Simulation summary

r2SCAN gives Pt3Ge2 in Cmcm a bulk modulus of 188 GPa.
r2SCAN+rVV10 gives a film of TiAl(101) (P4/mmm) on AlGaN2(100) (Pmc21) [wurtzite (11-20)] a shortest distance across of 1.96 Å and an interface dipole of 0.0119 eV.
r2SCAN predicts that Os deposited on a-ZrO2 (remark: a learned potential made the glass) has a work function of the parted electrode of 4.88 eV and a unrelaxed work of separation of 2.54 J/m².
r2SCAN+rVV10 with HSE06 band edges gives the LaAlO3(11-20) (R-3c)/ZnTe(110) (F-43m) heterojunction a valence offset (film less substrate) of -3.03 eV and a conduction offset (film less substrate) of 0.176 eV.
r2SCAN+rVV10 gives bilayer b-P a work of separation of 0.380 J/m², a shear stiffness of 16.3 GPa/nm and a gap between the layers' outermost nuclei of 3.24 Å.
r2SCAN predicts that nickel disilicide in Fm-3m has an energy of formation of -0.35 eV/atom. As measured, it has a formation enthalpy of -86.5 kJ/mol (298 K).
r2SCAN+rVV10 predicts that a film of Co2FeSi(100) (Fm-3m) on SnF4(001) (I4/mmm) (remark: this method failed a lab check: work of separation) has a work of separation of 1.09 J/m².
HSE06 + SOC predicts that the junction between In0.1875Ga0.8125As0.0625Sb0.9375 and In0.1875Al0.6875Ga0.125As0.0625Sb0.9375, (001) orientation, at the in-plane lattice constant of GaSb has an electron barrier from the first layer into the second of 0.622 eV, a hole barrier from the first layer into the second of 0.313 eV, a theoretical first layer's gap of 0.380 eV and a theoretical second layer's gap of 1.32 eV.
r2SCAN+rVV10 predicts that a film of YF3(010) (Pnma) on ZrS3(001) (P21/m) has a work of separation of 0.272 J/m², a shortest distance across of 2.95 Å and an interface dipole of 0.293 eV.
HSE06 + SOC predicts that the junction between GaSb and AlAsSb (Sb fraction 0.5), (001) orientation, at the in-plane lattice constant of AlAs0.25Sb0.75 has an electron barrier from the first layer into the second of 0.0339 eV, a hole barrier from the first layer into the second of 0.732 eV, a theoretical first layer's gap of 0.650 eV and a theoretical second layer's gap of 1.42 eV.
PBEsol gives Ba9SnO10 in P21 a net moment of 0.00 μB/atom.
r2SCAN+rVV10 predicts that a film of GaN(10-10) (P63mc) on SnO2(110) (P42/mnm) has a work of separation of 1.46 J/m², a shortest distance across of 1.84 Å and an interface dipole of -0.987 eV.
r2SCAN+rVV10 predicts that P-4m2 Si3Ge(112) [diamond structure (110)] on Fd-3m Si(110) has a work of separation of 3.60 J/m², a shortest distance across of 2.35 Å and an interface dipole of -0.00185 eV.
r2SCAN+rVV10 predicts that a film of Mo(110) (Im-3m) on LaAlO3(10-14) (R-3c) has a shortest distance across of 2.14 Å and an interface dipole of 1.25 eV.
r2SCAN+rVV10 predicts that a film of Rh(110) (Fm-3m) on BN(0001) (P63/mmc) has a shortest distance across of 2.29 Å and an interface dipole of 0.949 eV.
r2SCAN+rVV10 with HSE06 band edges predicts that the CdF2(110) (Fm-3m)/CuInS2(110) (I-42d) heterojunction has a valence offset (film less substrate) of -4.04 eV and a conduction offset (film less substrate) of -0.00444 eV.
HSE06 + SOC gives the junction between In0.5Al0.1875Ga0.3125As and GaAsSb (Sb fraction 0.125), (001) orientation, at the in-plane lattice constant of InP an electron barrier from the first layer into the second of -0.00838 eV, a hole barrier from the first layer into the second of -0.353 eV, a theoretical first layer's gap of 0.931 eV and a theoretical second layer's gap of 0.569 eV.
r2SCAN+rVV10 gives a film of ScAl3N4(010) (Cm) [wurtzite (11-20)] on ZnO(11-20) (P63mc) a work of separation of 3.71 J/m², a shortest distance across of 1.84 Å and an interface dipole of -0.832 eV.
r2SCAN+rVV10 predicts that C2/m Ga4GeO8(20-1) on R-3 CaPtF6(12-32), fit 2 has a work of separation of 0.645 J/m², a shortest distance across of 2.06 Å and an interface dipole of 1.17 eV.
r2SCAN with HSE06 band edges gives NiSi on an AlSb(110) substrate (remark: this method failed a lab check: a barrier's change between two contacts on one III–V crystal; this method failed a lab check: a barrier's change between two nitrides or other such compounds on Si or Ge) an electron barrier of 0.883 eV and a hole barrier of 0.688 eV.
r2SCAN predicts that Ta4NiP (tantalum nickel phosphide) in Cccm has a volume of 15.4 Å³/atom.
r2SCAN with hybrid band edges predicts that an a-Ta0.7La0.3O2.2 gate dielectric on GaN (remark: a learned potential made the glass; this method failed a lab check: barrier for electrons) has an electron barrier of 1.59 eV.
r2SCAN+rVV10 with HSE06 band edges gives W5Si3(100) (I4/mcm) deposited on AlN(10-10) (P63mc) (remark: this method failed a lab check: a barrier's change between two metals on one substrate) an electron barrier of 2.48 eV and a hole barrier of 3.16 eV.
r2SCAN gives Ti2Ni3Si in P63/mmc an energy of formation of -0.64 eV/atom.